First-principles data

formula & symmetry & case & functional & remark & ω$_{max}$(Γ) [cm⁻¹] \\
\hline
SrPbSO$_{6}$ & P312 & constrained to the CaPbSO$_{6}$ lattice & DFT-r2SCAN & without LO-TO splitting & 761 \\